Calculated properties

aqueous conversion of [Sb(C6H4O7)(H2O)2]⁻ (roughly square pyramidal, singlet, ligand bound by 1 alcohol O and 2 carboxyl O) to [Sb(C6H5O7)(OH)(H2O)]⁻ (square pyramidal, singlet, ligand bound by 1 alcohol O and 2 carboxyl O, protonated at carboxyl O), balanced by liquid water; ligand, in any protonation state: citrate by r²SCAN-D4/SMD//B3LYP-D4 with no outer waters (remark: not checked against measurements) -> Gibbs energy change under standard-state conditions at 25 °C -4.0 kJ/mol
the aqueous conversion of [Sn(NH3)(H2O)4]²⁺ (roughly square pyramidal, singlet) to [Sn(NH3)(H2O)3]²⁺ (seesaw, singlet), balanced by liquid water by PBE0-D3(BJ)/SMD//B3LYP-D4 with no outer waters (remark: not checked against measurements) -> Gibbs energy change under standard-state conditions at 25 °C -2.3 kJ/mol
aqueous conversion of [Zn(C6H12NO4)(H2O)2]⁺ (distorted octahedral, singlet, ligand bound by 2 alcohol OH, 1 amine N and 1 carboxyl O, protonated at coordinated alcohol O ×2) to [Zn(C6H12NO4)(H2O)]⁺ (trigonal bipyramidal, singlet, ligand bound by 2 alcohol OH, 1 amine N and 1 carboxyl O, protonated at coordinated alcohol O ×2), balanced by liquid water; ligand, in any protonation state: bicinate by PBE0-D3(BJ)/SMD//B3LYP-D4 with no outer waters (remark: not checked against measurements) -> Gibbs energy change under standard-state conditions at 25 °C 9.2 kJ/mol
the aqueous conversion of [WO(C6H4O2)(OH)(H2O)2] (distorted octahedral, doublet, ligand bound by 2 phenolic O) to [WO(C6H4O2)(OH)(H2O)] (trigonal bipyramidal, doublet, ligand bound by 2 phenolic O), balanced by liquid water; ligand, in any protonation state: catecholate by ωB97M-V/SMD//B3LYP-D4 with no outer waters (remark: not checked against measurements) -> Gibbs energy change under standard-state conditions at 25 °C 1.5 kJ/mol
the aqueous conversion of [Ce(C5H7O2)2(H2O)4]⁺ (square antiprismatic, doublet, ligand bound by 4 carbonyl O) to [Ce(C5H7O2)2(H2O)3]⁺ (capped octahedral, doublet, ligand bound by 4 carbonyl O), balanced by liquid water; ligand, in any protonation state: acetylacetonate by r²SCAN-D4/SMD//B3LYP-D4 with no outer waters (remark: not checked against measurements; Ce's f orbital was held fixed, which can move it by several kJ/mol) -> Gibbs energy change under standard-state conditions at 25 °C 5.5 kJ/mol
aqueous conversion of [WF2(OH)2(H2O)2] (distorted octahedral, triplet) to [WF2(OH)2(H2O)] (trigonal bipyramidal, triplet), balanced by liquid water by PBE0-D3(BJ)/SMD//B3LYP-D4 with no outer waters (remark: not checked against measurements) -> Gibbs energy change under standard-state conditions at 25 °C 11.5 kJ/mol
aqueous conversion of [Bi(C10H12N2O8)(H2O)2]⁻ (dodecahedral, singlet, ligand bound by 2 amine N and 4 carboxyl O) to [Bi(C10H12N2O8)(H2O)]⁻ (capped trigonal prismatic, singlet, ligand bound by 2 amine N and 4 carboxyl O), balanced by liquid water; ligand, in any protonation state: ethylenediaminetetraacetate by ωB97M-V/SMD//B3LYP-D4 with no outer waters (remark: not checked against measurements) -> Gibbs energy change under standard-state conditions at 25 °C -7.2 kJ/mol
aqueous conversion of [Sr(C2O4)(OH)(H2O)5]⁻ (distorted dodecahedral, singlet, ligand bound by 2 carboxyl O) to [Sr(C2O4)(OH)(H2O)4]⁻ (capped trigonal prismatic, singlet, ligand bound by 2 carboxyl O), balanced by liquid water; ligand, in any protonation state: oxalate by PBE0-D3(BJ)/SMD//B3LYP-D4 with no outer waters (remark: not checked against measurements) -> Gibbs energy change under standard-state conditions at 25 °C -3.7 kJ/mol
the aqueous conversion of [Ni(C3H4N2)2(OH)(H2O)3]⁺ (octahedral, triplet, ligand bound by 2 ring N, protonated at ring N ×2) to [Ni(C3H4N2)2(OH)(H2O)]⁺ (square planar, singlet, ligand bound by 2 ring N, protonated at ring N ×2), balanced by liquid water; ligand, in any protonation state: imidazole by ωB97M-V/SMD//B3LYP-D4 with no outer waters (remark: not checked against measurements) -> Gibbs energy change under standard-state conditions at 25 °C 49.3 kJ/mol
aqueous conversion of [Sr(C4H4O6)(OH)(H2O)5]⁻ (distorted pentagonal bipyramidal, singlet, ligand bound by 1 carboxyl O, protonated at alcohol O ×2) to [Sr(C4H4O6)(OH)(H2O)3]⁻ (capped trigonal prismatic, singlet, ligand bound by 2 alcohol OH and 1 carboxyl O, protonated at coordinated alcohol O ×2), balanced by liquid water; ligand, in any protonation state: L-tartrate by LC-ωPBE-D3(BJ)/SMD//B3LYP-D4 with no outer waters (remark: not checked against measurements) -> Gibbs energy change under standard-state conditions at 25 °C -7.0 kJ/mol
aqueous conversion of [Hf(C6H10NO4)(OH)(H2O)2] (distorted capped trigonal prismatic, singlet, ligand bound by 2 alcohol O, 1 amine N and 1 carboxyl O) to [Hf(C6H11NO4)(OH)2] (octahedral, singlet, ligand bound by 1 alcohol O, 1 alcohol OH, 1 amine N and 1 carboxyl O, protonated at coordinated alcohol O), balanced by liquid water; ligand, in any protonation state: bicinate by ωB97M-V/SMD//B3LYP-D4 with no outer waters (remark: not checked against measurements) -> Gibbs energy change under standard-state conditions at 25 °C -3.3 kJ/mol
aqueous conversion of [Mn(C6H6O7)(H2O)3] (octahedral, sextet, ligand bound by 1 alcohol OH and 2 carboxyl O, protonated at carboxyl O and coordinated alcohol O) to [Mn(C6H6O7)(H2O)4] (octahedral, sextet, ligand bound by 1 alcohol OH and 1 carboxyl O, protonated at carboxyl O and coordinated alcohol O), balanced by liquid water; ligand, in any protonation state: citrate by r²SCAN-D4/SMD//B3LYP-D4 with no outer waters (remark: not checked against measurements) -> Gibbs energy change under standard-state conditions at 25 °C 11.1 kJ/mol
aqueous conversion of [Mo(C4H3O6)(OH)(H2O)2] (octahedral, triplet, ligand bound by 1 alcohol O and 2 carboxyl O, protonated at alcohol O) to [MoO(C4H4O6)(H2O)3] (octahedral, singlet, ligand bound by 1 alcohol O and 1 carboxyl O, protonated at alcohol O and carboxyl O), balanced by liquid water; ligand, in any protonation state: L-tartrate by LC-ωPBE-D3(BJ)/SMD//B3LYP-D4 with no outer waters (remark: not checked against measurements) -> Gibbs energy change under standard-state conditions at 25 °C 34.6 kJ/mol
aqueous conversion of [Hg(SO4)(OH)(H2O)2]⁻ (distorted seesaw, singlet, ligand bound by 1 sulfuryl O) to [Hg(SO4)(OH)]⁻ (linear, singlet, ligand bound by 1 sulfuryl O), balanced by liquid water; ligand, in any protonation state: sulfate by LC-ωPBE-D3(BJ)/SMD//B3LYP-D4 with no outer waters (remark: not checked against measurements) -> Gibbs energy change under standard-state conditions at 25 °C -15.8 kJ/mol
aqueous conversion of [Ru(H2PO4)2(OH)(H2O)3] (octahedral, doublet, ligand bound by 2 phosphoryl O, protonated at phosphoryl O ×4) to [Ru(HPO4)(H2PO4)(H2O)3] (octahedral, doublet, ligand bound by 3 phosphoryl O, protonated at phosphoryl O ×3), balanced by liquid water; ligand, in any protonation state: phosphate by ωB97M-V/SMD//B3LYP-D4 with no outer waters (remark: not checked against measurements) -> Gibbs energy change under standard-state conditions at 25 °C 15.2 kJ/mol
aqueous conversion of [Pb(CH2N5)(OH)(H2O)3] (roughly square pyramidal, singlet, ligand bound by 1 ring N) to [Pb(CH2N5)(OH)(H2O)] (trigonal pyramidal, singlet, ligand bound by 1 ring N), balanced by liquid water; ligand, in any protonation state: 5-aminotetrazolate by PBE0-D3(BJ)/SMD//B3LYP-D4 with no outer waters (remark: not checked against measurements) -> Gibbs energy change under standard-state conditions at 25 °C -10.5 kJ/mol
aqueous conversion of [Co(C7H5O2)(H2O)5]⁺ (octahedral, quartet, ligand bound by 1 carboxyl O) to [Co(C7H5O2)(H2O)4]⁺ (octahedral, quartet, ligand bound by 2 carboxyl O), balanced by liquid water; ligand, in any protonation state: benzoate by ωB97M-V/SMD//B3LYP-D4 with 12 explicit outer waters and a learned potential's vibrations (remark: not checked against measurements; unsure by about 10 kJ/mol) -> Gibbs energy change under standard-state conditions at 25 °C 8.0 kJ/mol
the aqueous conversion of [Ta(C7H4O3)(OH)3(H2O)] (distorted octahedral, singlet, ligand bound by 1 carboxyl O and 1 phenolic O) to [Ta(C7H5O3)(OH)4(H2O)] (octahedral, singlet, ligand bound by 1 carboxyl O, protonated at phenolic O), balanced by liquid water; ligand, in any protonation state: salicylate by PBE0-D3(BJ)/SMD//B3LYP-D4 with no outer waters (remark: not checked against measurements) -> Gibbs energy change under standard-state conditions at 25 °C 14.4 kJ/mol
aqueous conversion of [Au(SO4)2(H2O)2]⁻ (square planar, singlet, ligand bound by 2 sulfuryl O) to [Au(HSO4)(SO4)(OH)(H2O)]⁻ (square planar, singlet, ligand bound by 2 sulfuryl O, protonated at sulfuryl O), balanced by liquid water; ligand, in any protonation state: sulfate by PBE0-D3(BJ)/SMD//B3LYP-D4 with no outer waters (remark: not checked against measurements) -> Gibbs energy change under standard-state conditions at 25 °C 2.0 kJ/mol
aqueous conversion of [Mn(C4H5O6)(H2O)4]⁺ (octahedral, sextet, ligand bound by 1 alcohol OH and 1 carboxyl O, protonated at alcohol O, carboxyl O and coordinated alcohol O) to [Mn(C4H5O6)(H2O)5]⁺ (octahedral, sextet, ligand bound by 1 carboxyl O, protonated at alcohol O ×2 and carboxyl O), balanced by liquid water; ligand, in any protonation state: L-tartrate by ωB97M-V/SMD//B3LYP-D4 with 12 explicit outer waters and a learned potential's vibrations (remark: not checked against measurements; unsure by about 10 kJ/mol) -> Gibbs energy change under standard-state conditions at 25 °C 19.0 kJ/mol
aqueous conversion of [Ti(C5H7O2)2(H2O)2]²⁺ (octahedral, singlet, ligand bound by 4 carbonyl O) to [Ti(C5H7O2)(C5H8O2)(OH)(H2O)]²⁺ (octahedral, singlet, ligand bound by 4 carbonyl O, protonated at C), balanced by liquid water; ligand, in any protonation state: acetylacetonate by r²SCAN-D4/SMD//B3LYP-D4 with no outer waters (remark: not checked against measurements) -> Gibbs energy change under standard-state conditions at 25 °C 8.8 kJ/mol
aqueous conversion of [Ca(C4H5O6)(H2O)7]⁺ (square antiprismatic, singlet, ligand bound by 1 carboxyl O, protonated at alcohol O ×2 and carboxyl O) to [Ca(C4H5O6)(H2O)6]⁺ (capped trigonal prismatic, singlet, ligand bound by 1 carboxyl O, protonated at alcohol O ×2 and carboxyl O), balanced by liquid water; ligand, in any protonation state: L-tartrate by r²SCAN-D4/SMD//B3LYP-D4 with no outer waters (remark: not checked against measurements) -> Gibbs energy change under standard-state conditions at 25 °C -1.6 kJ/mol
the aqueous conversion of [Co(H3SiO4)(OH)(H2O)4]⁺ (octahedral, singlet, ligand bound by 1 O, protonated at O ×3) to [Co(H3SiO4)(OH)(H2O)3]⁺ (trigonal bipyramidal, quintet, ligand bound by 1 O, protonated at O ×3), balanced by liquid water; ligand, in any protonation state: silicate by r²SCAN-D4/SMD//B3LYP-D4 with no outer waters (remark: not checked against measurements) -> Gibbs energy change under standard-state conditions at 25 °C 6.1 kJ/mol
aqueous conversion of [Pb(C2HO4)(H2O)2]⁺ (distorted seesaw, singlet, ligand bound by 2 carboxyl O, protonated at carboxyl O) to [Pb(C2HO4)(H2O)3]⁺ (square pyramidal, singlet, ligand bound by 2 carboxyl O, protonated at carboxyl O), balanced by liquid water; ligand, in any protonation state: oxalate by LC-ωPBE-D3(BJ)/SMD//B3LYP-D4 with no outer waters (remark: not checked against measurements) -> Gibbs energy change under standard-state conditions at 25 °C 15.9 kJ/mol